{"formula": "Si-I", "case": "vacancy–bismuth defect pair (Vac_Si–Bi_Si), charge 0, spin 1/2, about Cs symmetry, nucleus: Si with 3 Si at 2.34 to 2.35 Å and 1 Bi at 2.71 Å, 4.57 Å from the atom with the most spin", "xc": "HSE06", "remark": "the ground state is unsure; may be spin-contaminated; rough, as it's sensitive to the k-mesh; the isotropic part lacks core polarization", "isotropic hyperfine interaction with the ²⁹Si nucleus [MHz]": 37.2, "axial component b of the ²⁹Si hyperfine tensor (A∥ = a + 2b) [MHz]": 9.86}
{"formula": "adsorbate-free Mo(110)", "case": "band of the Si-H stretch of SiH bonded to three Mo (one mode per cell) at the reacting site after the step SiH3(NiPr2) → SiH3* + NiPr2*, cell area 1.1 nm²", "xc": "r2SCAN+rVV10", "remark": "such values missed their lab check in r2SCAN+rVV10; the product may have lower forms", "harmonic frequency ω [cm⁻¹]": 2167, "anharmonic vibrational frequency in the Morse approximation [cm⁻¹]": 2085, "harmonic wavenumber after deuteration (H → D) [cm⁻¹]": 1560}